Simulation summary

ordered BiSbSTe0.5Se1.5 (Cm) by optB86b-vdW -> average electron effective mass 0.42 m0
Ag2PbZrS2Se2 (C2) by DFT-r2SCAN (remark: without LO-TO splitting) -> highest Γ-point phonon frequency 340 cm-1
CdRh2Al (Fm-3m) by HISS -> theoretical band gap E_g 0.00 eV
FrTl2NbS4 (I-42m), uniaxial strain ε = +0.8% along [110] by DFT-PBEsol -> volume 30.8 Å³ per atom